Computed values

| compound | functional | remark | thermodynamic threshold energy at 0 K [eV] |
|---|---|---|---|
| dissociative electron attachment to gas-phase NCl₃ yielding Cl⁻ and NCl₂ | PBE0-D3(BJ)//ωB97X-D3(BJ) | not checked against measurements | -2.16 |
| gas-phase dissociative ionization e⁻ + IrCp(CO)(NH3) → Ir(CO)(NH3)⁺ + Cp + 2 e⁻ | ωB97M-V//ωB97X-D3(BJ) | not checked against measurements | 10.29 |